LDA on rescaled PBEsol geometries gives the [1$\bar{1}$00]-oriented open step edge on the (0001) face of Co (P6$_3$/mmc) (unreconstructed, one layer high) (remark: not checked against measurements; fitted to a few narrow terraces) a step-step interaction coefficient A (energy per unit length A/w², terrace width w) of 68 meV Å.

r2SCAN+rVV10 on rescaled PBEsol geometries predicts that the [010] step on the (100) surface of Cu (Fm$\bar{3}$m) (unreconstructed, one layer high) (remark: not checked against measurements; not resolved from the numerical error) has a step-step interaction coefficient A (energy per unit length A/w², terrace width w) of 71 meV Å.

LDA on rescaled PBEsol geometries predicts that the B step (close-packed, with a triangular microfacet) on the (111) surface of CoSi2 (fluorite structure, unreconstructed, one layer high) (remark: not checked against measurements; not resolved from the numerical error) has a step-step interaction coefficient A (energy per unit length A/w², terrace width w) of 375 meV Å.